LAK on r²SCAN geometries predicts that an In atom (bonded to 5 O at 2.07 to 2.17 Å) in a-InGaZnO4 (low density, 4.75 g/cc) (defect-free quenched configuration #5) (remark: such values missed their lab check, which had only other elements; a learned potential made the glass) has a QCC C_Q for In-115 of 111 MHz.